First-principles data

## TlBa2NbO6 [I4/m]
DFT-r2SCAN results
E_above_hull: 0.0 meV per atom
cohesive energy (E_coh): 5.57 eV atom⁻¹
calculated density: 7.42 g/cm3
ΔEf with SOC: -2.595 eV atom⁻¹